With r2SCAN+rVV10, we obtain for the etch step *Ta + *OH + HF(g) + H2O(g) → *Ta-F + H2O(g) + H2O(g) (HF turning OH into H2O, with H2O as the proton's relay) on Ta2O5 (amorphous, OH surface density 4.7/nm²) (at a site with one Ta that starts bonded to O at 1.88, O at 1.89, O at 1.90, O at 1.91 and O at 2.05 Å, 1.27 nm² cell) (remark: one patch of a glass that a learned potential made; the surface is metastable, as it has a lower form) a calculated thin-slab energy gap before the reaction step, taking surface states into account of 3.73 eV and a calculated E_LUMO − E_HOMO of the reacted thin slab (surface states counted, any gas product removed) of 3.72 eV. Calculations on an O atom (bonded to 1 Ga and 3 Zn; 2.72 Å from the defect) at interstitial H (charge -1; as H on metal; nearest metals Zn at 1.7 Å, Zn at 1.7 Å, Zn at 2.6 Å, Ga at 2.7 Å and Zn at 2.7 Å) in Ga-Zn-O in the amorphous phase (Ga:Zn at. ratio 1:2) with DFT-r2SCAN (remark: such values missed their lab check; a learned potential made the glass; usually not the lowest form at this charge) yield a ¹⁷O quadrupolar coupling constant C_Q of 1.99 MHz and a quadrupole asymmetry parameter η of 0.66. Calculations on a gain peak (mostly the antisymmetric N-C stretch of CH3 bonded to N) in the infrared difference spectrum (after less before, reacting groups only, field normal to the surface, 20 cm-1 line width) of the step Hf(NMe2)4 → Hf(NMe2)3* + NMe2* on Ir(111) with no preadsorbed species (lateral cell size 1.0 nm²) with r2SCAN+rVV10 (remark: not checked against measurements; the product may have lower forms) yield a ΔIIR gained per cell (equal-height single line) of 5.4 km/mol. With DFT-r2SCAN, we obtain for Mg on In's site next to P on In's site in zinc-blende InP (space group F-43m) (charge -1, C1 symmetry, local vibrational mode: the 14th highest of 14 found about its light atoms, in a phonon gap) (remark: further local modes may be missing) a proportion of the vibrational mode's kinetic energy localised on the magnesium of the defect of 0.27, a greater of the fractional contributions to the mode kinetic energy from the 2 P neighbours 2.51 Å away from the Mg of the defect of 0.14, a proportion of the vibrational mode's kinetic energy localised on the phosphorus of the defect of 0.08, a squared amplitude of the normalized mass-weighted eigenvector on a nearby In atom (larger value of 2 such atoms) of 0.08, a mode kinetic energy fraction on the smaller contributor of 2 nearby In atoms of 0.08 and a fraction of the mode's kinetic energy on a P atom 2.51 Å from the defect's Mg atom (smaller fraction of 2 such atoms) of 0.07. With r2SCAN+rVV10, we obtain for the band of the bend of OH bonded to Hf and Si (mixed with the rock of CH3 bonded to N; the lower in wavenumber of 2 such; one mode per cell) at the reacting site after the step O-H* + Hf(NMe2)4 → O-Hf(NMe2)3* + HNMe2 on OH-functionalized 4H-SiC(0001) with one group per top-layer Si atom (lateral cell size 1.0 nm²) (remark: not checked against measurements; an idealized termination; the product may have lower forms) an out-of-plane IR intensity per cell of 30 km/mol. Calculations on the fifth transition state in the aqueous cleavage of the Ge-N bond of GeF3-NHGe(OH)3 (a cluster model of the oxidised surface of a nitride of Ge) by HF2⁻ (3 further explicit waters, etchant at 1 mol/L, associative path; at this point: 2 H transfers) with B3LYP-D4/C-PCM yield an internuclear distance of the scissile Ge–N bond to the leaving group of 2.023 Å and a magnitude of the imaginary frequency ν‡ of 662 cm^-1. Calculations on a Cd dopant on an Y site (Cd_{Y}) in trigonal yttrium oxide fluoride with DFT-r2SCAN yield an unpaired-spin count for q = +1 of 0.0, an unpaired-spin count for q = 0 of 1, an unpaired-spin count for q = -1 of 0.0, an unpaired-spin count for q = -3 of 0.0, an unpaired-spin count for q = -4 of 1 and a μ_Cd in the PAW sphere at defect charge state q = 0 of 0.03 μB. Calculations on one H2 molecule in ZrSiO4 (amorphous) (at one cell's bottleneck, in a ring of 3 Zr, 2 Si and 5 O atoms, centred 1.6 Å from the nearest atom of the undisturbed glass, closest contact H to O 1.98 Å) with r2SCAN on r2SCAN+rVV10 geometries (remark: not checked against measurements; a learned potential made the glass; bonds of the glass change) yield a percolation barrier for permeation through the glass, measured from the free gas of 1.07 eV and an activation energy for diffusion, from the most stable site to the top of the easiest path through the glass of 1.09 eV. With r2SCAN+rVV10, we obtain for a surface Cu atom (bonded to H and 9 Cu; level with the adsorbate-free surface's top heavy atom; one of 6 alike) beside the adsorbed product of the step SiH2* → SiH* + H* (earlier: SiH4 dissociates at its bond to H, then the fragment gives H to the face) on bare (111)-oriented copper surface (at a coverage of 1.14/nm²) (remark: the product may have lower forms) an interatomic distance between bonded Cu and H atoms of 1.73 Å, a Cu-Cu bond length (min) of 2.47 Å and a longest Cu-Cu bond distance of 2.58 Å. With DFT-HSE06, we obtain for the Ca–C complex (Ca_{Al}–C_{N}) in aluminium nitride (AlN) (charge -1, spin 1/2, about C3v symmetry, nucleus: C with 3 Al at 1.92 Å and 1 Ca at 2.25 Å, part of the defect and with the most spin) an A_iso(¹³C) of 41.5 MHz, a ¹³C anisotropic hyperfine parameter b (A∥ = a + 2b) of 62.9 MHz, a Voronoi spin population of the atom of 0.710 electrons, a s-projected spin magnetization within the atom's PAW sphere of 0.018 electrons and a Np↑ − Np↓ in the atom's PAW sphere of 0.353 electrons. Calculations on a 4-atom Mg cluster on bare Si(100), with buckled dimers (p(2×2)) (lowest form found, unreacted with the surface) with HSE06+D3(BJ)//r2SCAN+rVV10 (remark: the same calculation in r2SCAN+rVV10 missed its lab check; may include a change of the surface itself) yield an energy per atom to break the cluster up completely into isolated adatoms on the surface of 0.02 eV. With DFT-r2SCAN, we obtain for Sb-doped CdTe (F-43m, 4.5×10²⁰ cm⁻³, 3.12% of Te sites substituted) (regular array of uncharged dopant atoms, r2SCAN+rVV10-optimized cell of the undoped host, spin-orbit effects omitted) (remark: not checked against measurements) a mean Sb-p state energy in the valence band, E − E_VBM of -0.31 eV, a bottom of the Sb p level in the valence band (above the valence band edge) of -0.44 eV, a top of the antimony p level in the valence band, referenced to the valence band top of -0.15 eV, a filling of the Sb p level in the valence band of 98 % and a share on Sb of the Sb p level in the valence band of 28 %. With DFT-HSE06, we obtain for the O–Nb complex (O_{i}–Nb_{Hf}) in m-hafnium(IV) oxide (charge -2, spin 1/2, about C1 symmetry, nucleus: Hf with 7 O at 2.03 to 2.33 Å, 3.41 Å from the atom with the most spin) (remark: hardly checked against measurements for such a metal; the isotropic part lacks core polarization) a principal component of A(¹⁷⁷Hf) with the smallest absolute value of 9.06 MHz, a hafnium-177 hyperfine interaction tensor eigenvalue with the middle absolute value of 9.80 MHz and a ¹⁷⁷Hf principal hyperfine coupling constant (largest in magnitude) of 10.6 MHz. Calculations on an O atom (neighbours Zn at 1.93 Å (which has 3 O), Zn at 1.99 Å (4 O), Zn at 2.03 Å (4 O), Zn at 2.04 Å (4 O)) in a-InGaZnO (In:Ga:Zn = 2:1:3) (melt-quench model no. 7, without defects, 1 eV smearing, energy calibration from the experimental ZnO peak position) with r2SCAN with a full core hole (remark: such values missed their lab check; a learned potential made the glass) yield a X-ray absorption onset E_onset at the O K edge (0.25 Mb criterion) of 532.20 eV, an absorption-weighted mean photon energy ⟨E⟩ at the O K edge from 528 to 548 eV of 538.23 eV, an E_peak (O K-edge XAS, peak 1 of 3) of 535.0 eV, an energy position of oxygen K-edge XANES peak 2 of 3 of 537.4 eV and an O K-edge photoabsorption peak location (no. 3 of 3) of 541.7 eV. With harmonic transition-state theory on RPBE//rev-vdW-DF2, we obtain for the elementary step CH3CH(CH3)OH* → CH3CH(CH2)OH* + H* on Rh(111) precovered with 1.9 cyclopentadienyl groups per nm² (simulation cell of 1.57 nm² in the surface plane) (remark: any barrier to entering the layer is left out; may be too fast, as any rise to the separated fragments isn't counted) a log10(reaction probability per collision from the gas) at 300 °C, site blocking by the layer ignored of -16.3. With binary-encounter-Bethe (BEB) theory on G0W0 levels//ωB97X-D3(BJ), we obtain for gaseous PH(NH2) (name: amidohydridophosphorus) (remark: not checked against measurements; a structure keeps a stray imaginary mode) a total ionization cross section at an incident electron energy of 50 eV of 7.08 Å², a total ionization cross section at an incident electron energy of 70 eV of 7.22 Å², a total ionization cross section at an incident electron energy of 100 eV of 6.81 Å², a total ionization cross section at an incident electron energy of 200 eV of 5.18 Å², a total ionization cross section at an incident electron energy of 500 eV of 2.95 Å² and a total ionization cross section at an incident electron energy of 1000 eV of 1.76 Å². With harmonic transition-state theory on rev-vdW-DF2, we obtain for the reaction Ni(iPr-dad)2* → Ni(iPr-dad)* + iPr-dad* on Al/Ni-terminated NiAl(110) precovered with 4.9 C2H5 per nm² (1.64 nm² cell, iPr-dad: 1,4-diisopropyl-1,4-diazabutadiene) (remark: this method missed its lab check on clean surfaces' barriers; a lower path may have been missed; may be too fast, as any rise to the separated fragments isn't counted) a lg(k_fwd/s⁻¹) at 200 °C of -13.5, a lg(k_fwd/s⁻¹) at 300 °C of -8.7, a lg(k_fwd/s⁻¹) at 400 °C of -5.4 and a log10(reaction probability per collision from the gas) at 300 °C, site blocking by the layer ignored of -21.8. Calculations on the K–C complex (K_{i}–C_{O}) in low quartz (silicon(IV) oxide) (charge +1, spin 1, about C1 symmetry, nucleus: O with 2 Si at 1.62 to 1.63 Å and 1 K at 3.21 Å, 2.74 Å from the atom with the most spin) with DFT-HSE06 yield a ¹⁷O isotropic hyperfine coupling constant of -12.7 MHz, an electron–nuclear dipolar coupling constant T for ¹⁷O (A∥ = A_iso + 2T) of -1.67 MHz, an eQV_zz/h at the ¹⁷O nucleus of -5.26 MHz, a η of 0.17, a Voronoi spin population of the atom of 0.028 electrons and a s-projected spin magnetization within the atom's PAW sphere of 0.003 electrons. With LAK on r2SCAN geometries, we obtain for a Zn atom (bonded to 4 O; 3.67 Å from the defect) at an O vacancy holding two H (charge 0; as two H on metals; the missing O was bonded to 4 Zn; nearest metals Zn at 1.8 Å, Zn at 2.1 Å, Zn at 2.4 Å, Zn at 2.8 Å and Ga at 3.4 Å) in a-InGaZnO (In:Ga:Zn = 1:3:6) (remark: such values missed their lab check; a learned potential made the glass) a nuclear quadrupole coupling constant C_Q of ⁶⁷Zn of 27.9 MHz. Calculations on the reaction HfBr4(g) + 2 Si2H6(g) → HfSi2(s) + 2 SiBr2(g) + 6 H2(g) with RPBE//rev-vdW-DF2 (remark: this method missed its lab check, putting depositions too far uphill) yield an E_elec(products) − E_elec(reactants) of 3.42 eV, a ΔG_rxn (200 °C, each gas at 1 bar) of 0.46 eV, a ΔG_rxn (300 °C, each gas at 1 bar) of -0.10 eV and a ΔG_rxn (400 °C, each gas at 1 bar) of -0.65 eV. Calculations on the vacancy–Mg complex (Va_{N}–Mg_{Ga}) in gallium mononitride (GaN) (total spin moment of 1 μB in the +1 charge state and 0 μB in the 0 charge state) with HISS (remark: one charge is never the lowest (negative U); this method missed its lab check) yield an E(0/+) - E_VBM of 1.25 eV and an E_CBM - E(0/+) of 2.81 eV. With HSE06 on r2SCAN geometries, we obtain for an O atom (bonded to 1 In and 3 Ga; 3.82 Å from the defect) at interstitial H (charge +1; as a hydroxyl; nearest metals Zn at 2.3 Å, Ga at 2.6 Å, In at 2.6 Å, In at 2.7 Å and Ga at 2.9 Å) in a-InGaZnO (In:Ga:Zn = 2:3:1) (remark: such values missed their lab check; a learned potential made the glass) a ¹⁷O quadrupolar coupling constant C_Q of 3.97 MHz. Calculations on the Hf–C complex (Hf_{Si}–C_{Si}) in beta-trisilicon tetranitride (space group No. 176) (charge -1, spin 1/2, about Cs symmetry, nucleus: N with 1 C at 1.38 Å, 1 Si at 1.69 Å and 1 Hf at 2.03 Å, 1.38 Å from the atom with the most spin) with DD-PBE0 on HSE06 geometries yield an isotropic part of the nitrogen-14 hyperfine tensor of -5.44 MHz, a dipolar hyperfine coupling T of ¹⁴N (A∥ = A_iso + 2T) of 1.66 MHz, a ¹⁴N nuclear quadrupole coupling constant of 3.21 MHz and a Voronoi spin population of the atom of 0.025 electrons. With DFT-HSE06, we obtain for a C dopant on a N site (C_{N}) in sinoite (disilicon dinitride oxide) (total spin moment of 0 μB in the +1 charge state and 1 μB in the 0 charge state) an E(0/+) - E_VBM of 0.11 eV and an E_CBM - E(0/+) of 6.48 eV. With PBEsol ΔSCF on r2SCAN+rVV10 geometries, we obtain for a C atom (bonded to H and 2 C, and to Ru of the surface; one of 2 alike) of intact adsorbed NiCp2 on Ru(0001) with a quarter monolayer of atomic oxygen adsorbed at hcp hollows in a (2×2) arrangement (at a coverage of 0.99/nm²) (remark: not checked against measurements; partly dissociated, with a bond stretched by over 18%) a work-function-corrected C 1s binding energy shift vs. C with 4 bonded H neighbours in CH4 vapour (Φ of the adsorbate-free surface added) of -2.07 eV. Calculations on nickel as an impurity at the Σ = 11 (113) symmetrical tilt boundary about [1-10] in b.c.c. molybdenum (sitting substitutionally on Mo positions, solute excess counted as 1.01 solute atoms per nm²) with LAK + Landauer transport (remark: the same calculation in r2SCAN missed its lab check on pure metals' clean boundaries; may not be converged) yield a solute contribution to the specific grain boundary resistance of 0.052 fΩ m², a specific resistance of 0.962 fΩ m², an average electron reflection coefficient of 53.1 % and a Landauer conductance per unit area of 0.5515 ×10¹⁵ S/m². With HISS, we obtain for interstitial O near the interface of Al2O3 on GaN(0001) (5.4 Å into the GaN from interface 2, the N face, (000-1), of GaN against Al2O3, bonded to 4 Ga at charge +2, bonded to 2 Ga + 1 N at charge 0) (remark: one site in one model; shallow levels aren't counted; includes a wider rearrangement of the stack; the defect moves or rebonds away from this site) a thermodynamically stable charge state for EF at the GaN valence band maximum of 2 e and a stable charge state at the CBM of GaN of 0.00 e. With r2SCAN-D4//ωB97X-D3(BJ), we obtain for the reaction of Ti(CH3O)3Cl with CH3OH to form Ti(CH3O)4 and HCl in the gas phase (remark: the same calculation in ωB97M-V missed its lab check on transition metals' reaction enthalpies) a H(products) − H(reactants) at 298 K of 33.1 kJ/mol. Calculations on Mo(CO)6 on the (111) face of fluorinated bixbyite Y2O3 with 3.1 bridging F/nm² (adsorbed as the whole molecule, 0.52 per square nanometre) with r2SCAN+rVV10 (remark: not checked against measurements; a bond of the surface opens) yield an Ead (negative values indicate attraction to the surface) of -1.26 eV. With r2SCAN molecular dynamics, we obtain for the O PKA in indium gallium zinc oxide (InGaZnO4) (layered, Ga/Zn-ordered, axes b < a < c, PKA bonded to 1 Ga and 3 In, 182-atom supercell, 0 K, recoil ~3° off [100], 62° from the closest bond direction, impact parameter 0.9 Å to the In atom 3.9 Å ahead, single trajectory, recoil energy 14.3 eV) (remark: may be off, as a trajectory didn't conserve energy well) a distance of the primary knock-on atom (PKA) from its initial position at 28.67 fs of 2.75 Å, a distance of the primary knock-on atom (PKA) from its initial position at 41.55 fs of 3.29 Å, a distance of the primary knock-on atom (PKA) from its initial position at 63 fs of 3.87 Å, a distance of the primary knock-on atom (PKA) from its initial position at 95.78 fs of 3.75 Å, a distance of the primary knock-on atom (PKA) from its initial position at 140.78 fs of 3.83 Å and a distance of the primary knock-on atom (PKA) from its initial position at 208.27 fs of 3.67 Å. Calculations on MgZnO2(Pmc21):W_Mg 12.5%, 2.6×10²¹ cm⁻³ (non-SOC calculation, ordered alloy host at its undoped r2SCAN lattice constants, periodic neutral impurity array) with HSE06 on r2SCAN geometries (remark: not checked against measurements; the host is distorted throughout the cell) yield a calculated minimum filled-to-empty band gap E_gap of the doped material across the Brillouin-zone sampling points of 1.924 eV. Calculations on Si substituting for Co at the coincidence interface of Si-terminated CoSi2(111) with Ta-terminated WC-type TaN(0001) (one antisite atom per 0.86 nm², matched at 7:12 surface cells, rotated by 10.9°, TaN strained by -2.2% and -2.2%) with RPBE (remark: the same calculation in r2SCAN missed its lab check; an idealized interface, with no sites tried inside the TaN; the conductor would break within itself first) yield a ΔW_sep per antisite (Rice–Wang), antisite on the TaN fracture surface, negative if embrittling of -0.40 eV.